DFT results

[transition-state theory on ωB97M-V//r2SCAN+rVV10] amorphous SiO2 with 4.1 OH/nm², bis(2,4-dimethylpentadienyl)ruthenium adsorbed, 1.45 nm² cell (remark: not checked against measurements; one patch of a glass that a learned potential made; the slab has a lower form): activation energy of non-dissociative desorption at 250 °C (Arrhenius) = 1.26 eV, log10[k_des,mol (s⁻¹)] at 150 °C = 2.9, log10[k_des,mol (s⁻¹)] at 250 °C = 5.8, log10[k_des,mol (s⁻¹)] at 350 °C = 7.8, log10[k_des,mol (s⁻¹)] at 450 °C = 9.1
[transition-state theory on ωB97M-V//r2SCAN+rVV10] amorphous HfO2 with 6.7 OH/nm², tetrakis(dimethylamido)hafnium adsorbed on a full inhibitor layer of iodoethane (bound by EtI → C2H5* + I*; 1.7 per nm²), less one molecule per cell,, 1.19 nm² cell (remark: not checked against measurements; one patch of a glass that a learned potential made; with estimated vibrations): activation energy of non-dissociative desorption at 250 °C (Arrhenius) = 1.66 eV, log10[k_des,mol (s⁻¹)] at 150 °C = 2.9, log10[k_des,mol (s⁻¹)] at 250 °C = 6.7, log10[k_des,mol (s⁻¹)] at 350 °C = 9.3
[transition-state theory on rev-vdW-DF2//r2SCAN+rVV10] bare W(110), MoCl5 adsorbed on a full inhibitor layer of methanesulfonic acid (bound by MeSO3H → CH3SO3* + ½ H2; 6.1 per nm²), less one molecule per cell,, 1.48 nm² cell (remark: not checked against measurements; with estimated vibrations): activation energy of non-dissociative desorption at 400 °C (Arrhenius) = 1.79 eV, log10[k_des,mol (s⁻¹)] at 250 °C = 1.4, log10[k_des,mol (s⁻¹)] at 400 °C = 5.2, log10[k_des,mol (s⁻¹)] at 550 °C = 7.7
[transition-state theory on r2SCAN+rVV10] non-crystalline Si3N4 with 4.3 surface NH2 and 4.3 surface NH per square nanometer, tetrakis(dimethylamido)hafnium adsorbed, 1.16 nm² cell (remark: not checked against measurements; one patch of a glass that a learned potential made; the adsorbed molecule has a nearly broken bond; the slab has a lower form): activation energy of non-dissociative desorption at 250 °C (Arrhenius) = 1.10 eV, log10 of the frequency factor for molecular desorption in s⁻¹ at 250 °C = 23.6, log10[k_des,mol (s⁻¹)] at 150 °C = 10.5, log10[k_des,mol (s⁻¹)] at 250 °C = 13.0
[transition-state theory on r2SCAN+rVV10] bare Ru(0001), bis(2,4-dimethylpentadienyl)ruthenium adsorbed on a full inhibitor layer of acetylacetone (enol) (bound by Hacac → C5H7O2* + ½ H2; 2.5 per nm²), 1.57 nm² cell (remark: not checked against measurements; with estimated vibrations): activation energy of non-dissociative desorption at 250 °C (Arrhenius) = 0.73 eV, log10 of the frequency factor for molecular desorption in s⁻¹ at 250 °C = 18.9, log10[k_des,mol (s⁻¹)] at 150 °C = 10.2, log10[k_des,mol (s⁻¹)] at 250 °C = 11.9, log10[k_des,mol (s⁻¹)] at 350 °C = 13.0
[transition-state theory on r2SCAN+rVV10] clean Mo(110), MoCl5 adsorbed on a full inhibitor layer of trichloro(propyl)silane (bound by Si(nPr)Cl3 → SiC3H7* + 3 Cl*; 2.0 per nm²), less one molecule per cell,, 1.54 nm² cell (remark: not checked against measurements; the inhibitors move aside, over an unknown barrier; the reference layer relaxed to a lower form; with estimated vibrations): activation energy of non-dissociative desorption at 400 °C (Arrhenius) = 5.36 eV, log10 of the frequency factor for molecular desorption in s⁻¹ at 400 °C = 18.1, log10[k_des,mol (s⁻¹)] at 250 °C = -33.6, log10[k_des,mol (s⁻¹)] at 400 °C = -22.1, log10[k_des,mol (s⁻¹)] at 550 °C = -14.8
[transition-state theory on rev-vdW-DF2//r2SCAN+rVV10] amorphous Al2O3 with 7.2 OH/nm², HfCl4 adsorbed on a full inhibitor layer of butylphosphonic acid (bound by BuPO3H2 + OH* → PC4H10O3* + H2O; 5.4 per nm²), less one molecule per cell,, 1.11 nm² cell (remark: not checked against measurements; it binds more strongly between the inhibitors; one patch of a glass that a learned potential made; rates may be too high at low temperature; the reference layer relaxed to a lower form; the slab has a lower form; with estimated vibrations): activation energy of non-dissociative desorption at 250 °C (Arrhenius) = 0.68 eV, log10[k_des,mol (s⁻¹)] at 150 °C = 9.4, log10[k_des,mol (s⁻¹)] at 250 °C = 11.0, log10[k_des,mol (s⁻¹)] at 350 °C = 12.0